Simulation summary

RPBE ΔSCF on r2SCAN+rVV10 geometries predicts that a Si atom (bonded to 2 Si and 2 Ti of the surface) of reacted SiI4 (split into Si (on Si and Ti) and 4 × I (on Ti)) on bare C54-TiSi2(001) (coverage 0.64 per nm²) (remark: not checked against measurements; the thin slab distorts; the surface is metastable, as it has a lower form; other products may be lower) has a core-level Si 2p3/2 binding-energy shift (relative to Si bonded to 4 I in gaseous SiI4, after adding the adsorbate-free surface's work function) of -6.51 eV. r2SCAN ΔSCF on r2SCAN+rVV10 geometries predicts that a Si atom (in C3H9Si; bonded to 3 C, and to Rh of the surface) of the adsorbed product of the step SiMe3(NMe2) → SiMe3* + NMe2* on clean Rh(111) (coverage 1.01 per nm²) (remark: not checked against measurements; the product may have lower forms) has a core-level Si 2p3/2 binding-energy shift (relative to Si bonded to N and 3 C in gaseous SiMe3(NMe2), after adding the adsorbate-free surface's work function) of -1.67 eV, an initial-state part of the Si 2p3/2 shift (relative to Si bonded to N and 3 C in gaseous SiMe3(NMe2), after adding the adsorbate-free surface's work function) of 0.96 eV and a final-state (screening) part of the Si 2p3/2 shift (relative to Si bonded to N and 3 C in gaseous SiMe3(NMe2), after adding the adsorbate-free surface's work function) of -2.63 eV. r2SCAN ΔSCF on r2SCAN+rVV10 geometries gives a Si atom (bonded to 3 O and C) of intact adsorbed (3-aminopropyl)triethoxysilane on clean Cu(111) (coverage 0.67 per nm²) (remark: not checked against measurements; the hole is probably overscreened in this small cell) a core-level Si 2p3/2 binding-energy shift (relative to Si bonded to 3 O and C in gaseous APTES, after adding the adsorbate-free surface's work function) of -0.05 eV and a final-state (screening) part of the Si 2p3/2 shift (relative to Si bonded to 3 O and C in gaseous APTES, after adding the adsorbate-free surface's work function) of -1.34 eV. PBEsol ΔSCF on r2SCAN+rVV10 geometries gives a Si atom (in C6H18SbSi2Zn; bonded to 3 C and Sb; one of 2 alike) of the adsorbed product of the step O-ZnCl* + Sb(SiMe3)3 → O-Zn(Sb(SiMe3)2)* + SiMe3Cl (earlier: ZnCl2 binds at O-H and loses Cl as HCl) on α-cristobalite SiO2(101) with 4.9 single silanols per nm² (coverage 0.61 per nm²) (remark: not checked against measurements; the product may have lower forms; less sure, as electrons probably drifted into a level that the hole pulls down) a core-level Si 2p3/2 binding-energy shift (relative to Si bonded to 3 C and Sb in gaseous Sb(SiMe3)3) of 0.12 eV. HSE06 ΔSCF on r2SCAN+rVV10 geometries gives a Si atom (in SiH3; bonded to 3 H, and to Cl of the surface) of reacted Si2H6 (split into ClH3Si (with Cl from the slab, with no bond to the surface) and SiH3 (on Ge)) on (100)-oriented Si0.5Ge0.5 in the 2×1 dimer reconstruction with one chemisorbed Cl at every dimer atom (coverage 0.82 per nm²) (remark: not checked against measurements; one random arrangement of the alloy; other products may be lower) a core-level Si 2p3/2 binding-energy shift (relative to Si bonded to 3 H and Si in gaseous Si2H6) of 0.31 eV. HSE06 ΔSCF on r2SCAN+rVV10 geometries gives a Si atom (bonded to N and 3 C) of intact adsorbed SiMe3(NMe2) on bare TiO2 anatase (101) surface (coverage 0.86 per nm²) (remark: not checked against measurements) a core-level Si 2p3/2 binding-energy shift (relative to Si bonded to N and 3 C in gaseous SiMe3(NMe2)) of 0.32 eV. HSE06 ΔSCF on r2SCAN+rVV10 geometries predicts that a Si atom (in C3H9Si; bonded to 3 C, and to O of the surface) of reacted SiMe3Cl (split into C3H9Si (on O) and Cl (on La)) on bare hexagonal La2O3(0001) (coverage 0.83 per nm²) (remark: not checked against measurements; other products may be lower; a little less sure, as it converged slowly) has a core-level Si 2p3/2 binding-energy shift (relative to Si bonded to 3 C and Cl in gaseous SiMe3Cl) of -1.39 eV. r2SCAN ΔSCF on r2SCAN+rVV10 geometries predicts that a Si atom (in a molecule with no bond to the surface; bonded to 3 O and C) of intact adsorbed Si(nPr)(OMe)3 on β-Si3N4(0001) with 6.0 NH2 and 6.0 NH per nm² (coverage 0.67 per nm²) (remark: not checked against measurements) has a core-level Si 2p3/2 binding-energy shift (relative to Si bonded to 3 O and C in gaseous Si(nPr)(OMe)3) of -0.48 eV, an initial-state part of the Si 2p3/2 shift (relative to Si bonded to 3 O and C in gaseous Si(nPr)(OMe)3) of 0.31 eV and a final-state (screening) part of the Si 2p3/2 shift (relative to Si bonded to 3 O and C in gaseous Si(nPr)(OMe)3) of -0.79 eV. HSE06 ΔSCF on r2SCAN+rVV10 geometries predicts that a Si atom (bonded to 4 H, and to 2 O of the surface) of intact adsorbed SiH4 on surface-hydroxylated m-ZrO2(-111) (4.5 OH_br/nm²) (coverage 0.75 per nm²) (remark: not checked against measurements; a bond of the surface opens) has a core-level Si 2p3/2 binding-energy shift (relative to Si bonded to 4 H in gaseous SiH4) of -1.80 eV. RPBE ΔSCF on r2SCAN+rVV10 geometries gives a Si atom (in C4H10NSi; bonded to N and 2 C, and to 2 Ti of the surface) of reacted SiMe2(NMe2)2 (split into C4H10NSi (on Ti), 2 × H (on Ti) and C2H6N (on Ti)) on clean Ti(0001) (coverage 0.84 per nm²) (remark: not checked against measurements; other products may be lower) a core-level Si 2p3/2 binding-energy shift (relative to Si bonded to 2 N and 2 C in gaseous SiMe2(NMe2)2, after adding the adsorbate-free surface's work function) of -1.38 eV. RPBE ΔSCF on r2SCAN+rVV10 geometries gives a Si atom (in H6NSi2; bonded to 3 H and N; one of 2 alike) of the adsorbed product of the step SiH3(NSi2H6) → SiH3* + NSi2H6* on bare TiN(100) (coverage 0.86 per nm²) (remark: not checked against measurements; the program warned about the relaxation's electronic state; the product may have lower forms) a core-level Si 2p3/2 binding-energy shift (relative to Si bonded to 3 H and N in gaseous SiH3(NSi2H6), after adding the adsorbate-free surface's work function) of -2.83 eV. PBEsol ΔSCF on r2SCAN+rVV10 geometries gives a Si atom (bonded to N and 3 C; one of 2 alike) of intact adsorbed SiMe3(NHSiMe3) on clean Ta(110) (coverage 0.81 per nm²) (remark: not checked against measurements) a core-level Si 2p3/2 binding-energy shift (relative to Si bonded to N and 3 C in gaseous SiMe3(NHSiMe3), after adding the adsorbate-free surface's work function) of 0.32 eV. PBEsol ΔSCF on r2SCAN+rVV10 geometries gives a Si atom (bonded to N and 3 C) of intact adsorbed SiMe3(NMe2) on amorphous Ta2O5 with a surface OH density of 4.7 nm⁻² (coverage 0.79 per nm²) (remark: not checked against measurements; one small patch, and a learned potential made the glass; the surface is metastable, as it has a lower form; at best metastable, as a reacted form is lower) a core-level Si 2p3/2 binding-energy shift (relative to Si bonded to N and 3 C in gaseous SiMe3(NMe2)) of -0.67 eV. HSE06 ΔSCF on r2SCAN+rVV10 geometries gives a Si atom (in SiH3; bonded to 3 H, and to Si of the surface) of reacted Si2H6 (split into SiH3 (on Si) and ClH3Si (with Cl from the slab, with no bond to the surface)) on Si(111), with one Cl on each top Si atom (coverage 0.87 per nm²) (remark: not checked against measurements; other products may be lower) a core-level Si 2p3/2 binding-energy shift (relative to Si bonded to 3 H and Si in gaseous Si2H6) of -1.35 eV. PBEsol ΔSCF on r2SCAN+rVV10 geometries predicts that a Si atom (bonded to H and 3 Cl, and to Al of the surface) of intact adsorbed SiHCl3 on bare Al(111) (coverage 0.91 per nm²) (remark: not checked against measurements; partly dissociated, with a bond stretched by over 18%; at best metastable, as a reacted form is lower) has a core-level Si 2p3/2 binding-energy shift (relative to Si bonded to H and 3 Cl in gaseous SiHCl3, after adding the adsorbate-free surface's work function) of -4.35 eV. HSE06 ΔSCF on r2SCAN+rVV10 geometries predicts that a Si atom (in ClH2Si; bonded to 2 H and Cl, and to F of the surface) of reacted SiH2Cl2 (split into ClFH2Si (with F from the slab, with no bond to the surface) and Cl (on Zn)) on fluorinated wurtzite ZnO(10-10), with 11.9 F per nm² (coverage 0.75 per nm²) (remark: not checked against measurements; the surface is metastable, as it has a lower form; other products may be lower) has a core-level Si 2p3/2 binding-energy shift (relative to Si bonded to 2 H and 2 Cl in gaseous SiH2Cl2) of 0.16 eV.